{"compound": "NiIr2InB", "space_group": "P4/mmm", "method": "r2SCAN", "absorptive part ε2 of the interband dielectric function averaged from 800 to 2500 nm": 35}